Computed values

amorphous SiO2 on amorphous InGaZnO4 (model 2), Si atom (bonded to 4 O at 1.58 to 1.79 Å; 5.2 Å from the defect's centre; 4.5 Å into the amorphous SiO2 from the interface) at an O vacancy with added 2 H (charge +4; 0.2 Å into the amorphous SiO2 from the interface) in a stack
functional: HSE06 ΔSCF
remark: atoms' shifts narrowly missed their lab check; one small model of the interface; atoms move off their sites; the passivant doesn't stay bonded at the defect; the frozen core made Si's shifts 12% too large in test molecules
core-level Si 2p binding-energy shift (relative to the same atom without the defect): 3.45 eV

diamond cubic Si (space group Fd-3m), Se on Si's site next to interstitial Ni, charge +2, atom: Si with 3 Si at 2.35 Å and 1 Se at 2.49 Å, 2.5 Å from the defect
functional: r2SCAN ΔSCF
remark: such values missed their lab check; one k-point can split like atoms by about 0.3 eV; the frozen core may make Si's shifts 10 to 20% too large; less sure, as charge may have moved towards the hole
core-level Si 2p binding-energy shift (relative to the perfect crystal): 1.31 eV
final-state (screening) part of the Si 2p shift (relative to the perfect crystal): -0.12 eV

4H-silicon carbide, defect pair of Si on the C site and vanadium incorporated on the Si sublattice, 4H polytype, charge +3, on the C site with 4 Si at 1.88 to 1.90 Å, atom: Si with 3 C at 1.83 to 1.94 Å and 1 V at 2.33 Å, 2.0 Å from the defect
functional: r2SCAN ΔSCF
remark: such values missed their lab check; the frozen core may make Si's shifts 10 to 20% too large
core-level Si 2p binding-energy shift (relative to the same site in the perfect crystal): 0.78 eV
core-level Si 2p binding-energy shift (relative to the mean over Si's sites in the perfect crystal): 0.76 eV
initial-state part of the Si 2p shift (relative to the same site in the perfect crystal): 1.15 eV
final-state (screening) part of the Si 2p shift (relative to the same site in the perfect crystal): -0.37 eV

Si(111)–SiO2 interface, Si atom (bonded to 4 Si at 2.33 to 2.37 Å; 3.3 Å from the defect's centre; 7.0 Å into the Si from the interface) at interstitial H (charge +1; 9.0 Å into the Si from the interface) in a stack
functional: r2SCAN ΔSCF on HSE06 geometries
remark: atoms' shifts narrowly missed their lab check; one small model of the interface; the frozen core made Si's shifts 12% too large in test molecules
core-level Si 2p binding-energy shift (relative to the same atom without the defect): 0.46 eV

Si4O5N2 on Si(001), Si atom (bonded to 1 H at 1.50 Å, 1 O at 1.64 Å and 2 Si at 2.36 to 2.39 Å; 3.1 Å from the defect's centre; 1.0 Å into the Si from the interface) at a regular Si-Si bond with added 2 H (charge 0; 1.0 Å into the Si from the interface) in a stack
functional: HSE06 ΔSCF
remark: atoms' shifts narrowly missed their lab check; one small model of the interface; a bond of the stack has broken; the frozen core made Si's shifts 12% too large in test molecules
core-level Si 2p binding-energy shift (relative to the same atom without the defect): -0.10 eV

SiO2/4H-SiC structure (polar faces) after nitridation, Si atom (bonded to 3 O at 1.65 to 1.66 Å and 1 Si at 2.58 Å; 1.6 Å from the defect's centre; 5.2 Å into the amorphous SiO2 from the interface at the Si face (0001) of 4H-SiC) at an O vacancy (charge 0; 3.9 Å into the amorphous SiO2 from the interface at the Si face (0001) of 4H-SiC) in a stack
functional: r2SCAN ΔSCF on HSE06 geometries
remark: atoms' shifts narrowly missed their lab check; one small model of the interface; the frozen core made Si's shifts 12% too large in test molecules; includes this model's interface dipole
core-level Si 2p binding-energy shift (relative to the mean line inside the 4H-SiC without the defect): 2.15 eV

Si(001)–HfO2 interface, Si atom (bonded to 1 P at 2.20 Å and 3 Si at 2.37 to 2.42 Å; bonded to the added P; 1.6 Å into the Si from the interface) at a Si dangling bond (backed by two Si and one O) with P in place of the Si (charge -2; 0.4 Å into the Si from the interface) in a stack
functional: HSE06 ΔSCF
remark: atoms' shifts narrowly missed their lab check; one small model of the interface; includes a wider rearrangement of the stack; the frozen core made Si's shifts 12% too large in test molecules
core-level Si 2p binding-energy shift (relative to the mean line inside the Si without the defect): -0.30 eV

ZrO2/SiO2 on Si(001), Si atom (bonded to 4 Si at 2.37 to 2.40 Å; 6.7 Å from the defect's centre; 1.6 Å into the Si from the Si/SiO2 interface at the channel's upper face) at interstitial H (charge -1; 2.7 Å into the amorphous SiO2 from the SiO2/ZrO2 interface nearest the channel's upper face) in a stack
functional: PBEsol ΔSCF on HSE06 geometries
remark: atoms' shifts narrowly missed their lab check; one small model of the interface; the frozen core made Si's shifts 12% too large in test molecules
core-level Si 2p binding-energy shift (relative to the mean line inside the Si without the defect): -0.07 eV
initial-state part of the Si 2p shift (relative to the mean line inside the Si without the defect): -0.19 eV
final-state (screening) part of the Si 2p shift (relative to the mean line inside the Si without the defect): 0.12 eV

SiO2/Si3N4 interface, Si atom (bonded to 3 N at 1.80 to 2.12 Å; 3.4 Å from the defect's centre; 6.3 Å into the amorphous Si3N4 from the other interface) at an N vacancy (charge -2; spin moment 1 μB; 4.6 Å into the amorphous Si3N4 from the interface) in a stack
functional: r2SCAN ΔSCF on HSE06 geometries
remark: atoms' shifts narrowly missed their lab check; one small model of the interface; the mean of any spin-split line; atoms move off their sites; the frozen core made Si's shifts 12% too large in test molecules
core-level Si 2p binding-energy shift (relative to the mean line inside the amorphous Si3N4 without the defect): -2.60 eV

HfO2/SiO2 bilayer on (001) silicon, Si atom (bonded to 1 O at 1.65 Å and 3 Si at 2.37 to 2.49 Å; 1.3 Å from the defect's centre; 0.4 Å into the Si from the Si/SiO2 interface at the channel's upper face) at an O vacancy (charge 0; 0.1 Å into the amorphous SiO2 from the Si/SiO2 interface at the channel's upper face) in a stack
functional: HSE06 ΔSCF
remark: atoms' shifts narrowly missed their lab check; one small model of the interface; the frozen core made Si's shifts 12% too large in test molecules
core-level Si 2p binding-energy shift (relative to the same atom without the defect): -0.60 eV

HfO2/SiO2/Si0.5Ge0.5(001) (channel strained to Si), Si atom (bonded to 1 F at 1.60 Å, 1 O at 1.65 Å, 1 Si at 2.32 Å and 1 Ge at 2.33 Å; bonded to the added F; 0.8 Å into the Si0.5Ge0.5 from the Si0.5Ge0.5/SiO2 interface at the channel's upper face) at a Si dangling bond (backed by one Ge, one O and one Si) with added F (charge 0; 0.2 Å into the Si0.5Ge0.5 from the Si0.5Ge0.5/SiO2 interface at the channel's upper face) in a stack
functional: PBEsol ΔSCF on HSE06 geometries
remark: atoms' shifts narrowly missed their lab check; one small model of the interface; the alloy is an ordered stand-in; the frozen core made Si's shifts 12% too large in test molecules
core-level Si 2p binding-energy shift (relative to the same atom without the defect): 0.85 eV
initial-state part of the Si 2p shift (relative to the same atom without the defect): 0.71 eV
final-state (screening) part of the Si 2p shift (relative to the same atom without the defect): 0.14 eV

SiO2 on the (001) surface of Si0.75Ge0.25 constrained in plane to the silicon lattice, Si atom (bonded to 3 O at 1.62 to 1.64 Å and 1 Si at 2.46 Å; 1.4 Å from the defect's centre; 3.1 Å into the amorphous SiO2 from the interface) at an O vacancy (charge 0; 1.8 Å into the amorphous SiO2 from the interface) in a stack
functional: HSE06 ΔSCF
remark: atoms' shifts narrowly missed their lab check; one small model of the interface; the alloy is an ordered stand-in; the frozen core made Si's shifts 12% too large in test molecules; includes this model's interface dipole
core-level Si 2p binding-energy shift (relative to the mean line inside the Si0.75Ge0.25 without the defect): 2.88 eV

amorphous SiO2 with an orthorhombic Hf0.5Zr0.5O2(100) overlayer, Si atom (bonded to 4 O at 1.59 to 1.63 Å; 7.3 Å from the defect's centre; 0.6 Å into the amorphous SiO2 from the interface) at interstitial H (charge +1; 2.1 Å into the amorphous SiO2 from the interface) in a stack
functional: r2SCAN ΔSCF on HSE06 geometries
remark: atoms' shifts narrowly missed their lab check; one small model of the interface; the alloy is an ordered stand-in; the frozen core made Si's shifts 12% too large in test molecules
core-level Si 2p binding-energy shift (relative to the same atom without the defect): 0.07 eV

Si(001)–Si3N4 interface, Si atom (bonded to 1 N at 1.78 Å and 3 Si at 2.36 to 2.55 Å; 2.5 Å from the defect's centre; 1.5 Å into the Si from the interface) at a Si vacancy (charge -1; spin moment 1 μB; 3.8 Å into the Si from the interface) in a stack
functional: r2SCAN ΔSCF on HSE06 geometries
remark: atoms' shifts narrowly missed their lab check; one small model of the interface; the mean of any spin-split line; atoms move off their sites; the frozen core made Si's shifts 12% too large in test molecules
core-level Si 2p binding-energy shift (relative to the same atom without the defect): 0.53 eV

Hf0.5Zr0.5O2/SiO2 on Si(001), Si atom (bonded to 3 O at 1.62 to 1.65 Å and 1 Si at 2.42 Å; 1.6 Å from the defect's centre; 2.6 Å into the amorphous SiO2 from the Si/SiO2 interface at the channel's lower face) at an O vacancy (charge 0; 2.3 Å into the amorphous SiO2 from the SiO2/Hf0.5Zr0.5O2 interface nearest the channel's lower face) in a stack
functional: HSE06 ΔSCF
remark: atoms' shifts narrowly missed their lab check; one small model of the interface; includes a wider rearrangement of the stack; the frozen core made Si's shifts 12% too large in test molecules
core-level Si 2p binding-energy shift (relative to the same atom without the defect): -0.94 eV

HfO2 on SiO2 (both amorphous), Si atom (bonded to 1 H at 1.49 Å and 3 O at 1.60 to 1.63 Å; bonded to the added H; 1.3 Å into the amorphous SiO2 from the interface) at an O vacancy with added H (charge +1; at the interface) in a stack
functional: r2SCAN ΔSCF on HSE06 geometries
remark: atoms' shifts narrowly missed their lab check; one small model of the interface; the frozen core made Si's shifts 12% too large in test molecules
core-level Si 2p binding-energy shift (relative to the same atom without the defect): 0.64 eV